Calculated properties

With DFT (PBEsol), we obtain for C substituting for N (next to 4 Ga) in Ga5AlN3P3 (P3m1) (1 in 12) a substitution energy of 1.27 eV.
Calculations on substitutional P on the Si site (P<sub>Si</sub>) (site 4 of 6) in ordered Ge<sub>0.4</sub>Si<sub>0.6</sub> (Cm) (1 in 18) with DFT (r2SCAN) yield a substitution energy of 0.51 eV.
With MACE-MPA-0 (machine-learned potential), we obtain for substitutional Cl on the S site (Cl<sub>S</sub>) in ZrSiS (P4/nmm) (1 in 8) a substitution energy of 0.95 eV.
Calculations on substitutional Sn on the Hf site (Sn<sub>Hf</sub>) (next to 4 C and 2 N) in Hf<sub>4</sub>C<sub>3</sub>N (Pm-3m) (1 in 16) with DFT (PBEsol) (remark: doubtful) yield a substitution energy of 5.97 eV.
With DFT (PBEsol), we obtain for substitutional Al on the Co site (Al<sub>Co</sub>) (site 1 of 2) in MgCo<sub>3</sub>O<sub>4</sub> (P2/m) (1 in 12) a substitution energy of -4.42 eV.
With DFT (PBEsol), we obtain for a substitutional Sc impurity (Sc<sub>Li</sub>) in Li (P-3m1) (1 in 72) a substitution energy of 1.07 eV.
Calculations on substitutional Al on the Sn site (Al<sub>Sn</sub>) in Th<sub>2</sub>Sn<sub>3</sub>Bi<sub>3</sub> (R-3m) (1 in 12) with DFT (PBEsol) yield a substitution energy of 0.44 eV.
Calculations on substitutional I on the Se site (I<sub>Se</sub>) (site 2 of 3) in Hf<sub>2</sub>ZrSe<sub>6</sub> (P-3m1) (1 in 24) with DFT (PBE) (remark: doubtful: it includes the strain energy of another functional's geometry) yield a substitution energy of 0.28 eV.
Calculations on Na substituting for Ca in SrCaTi2O6 (I-42m) (1 in 4) with DFT (PBEsol) yield a substitution energy of 4.55 eV.
With DFT (PBEsol), we obtain for substitutional Ga on the Al site (Ga<sub>Al</sub>) in 2H-AlP (1 in 18) a substitution energy of 0.38 eV.
Calculations on substitutional Al on the Cd site (Al<sub>Cd</sub>) (next to 6 Se) in Cd<sub>3</sub>SSe<sub>2</sub> (P-3m1) (1 in 12) with DFT (PBE) yield a substitution energy of -0.59 eV.
Calculations on substitutional P on the S site (P<sub>S</sub>) in O3-type NaCrS<sub>2</sub> (1 in 14) with r2SCAN+rVV10 (remark: doubtful: it includes the strain energy of another functional's geometry) yield a substitution energy of 2.65 eV.
With DFT (PBEsol), we obtain for substitutional Si on the Sb site (Si<sub>Sb</sub>) (site 2 of 4) in Ga<sub>3</sub>Al<sub>3</sub>As<sub>2</sub>Sb<sub>4</sub> (P1) (1 in 8) a substitution energy of 0.81 eV.
Calculations on substitutional Au on the Sn site (Au<sub>Sn</sub>) in rocksalt SnSe (1 in 16) with DFT (PBE) (remark: doubtful) yield a substitution energy of 1.17 eV.
Calculations on Br substituting for S (site 2 of 3) in NbWS3Se (P3m1) (1 in 12) with PET-OMat-S (machine-learned potential) (remark: doubtful: it includes the strain energy of another functional's geometry) yield a substitution energy of 1.19 eV.
With DFT (PBE), we obtain for P substituting for O (next to 1 Al, 1 Cd and 2 In) in CdInAlO4 (Imma) (1 in 16) a substitution energy of 5.90 eV.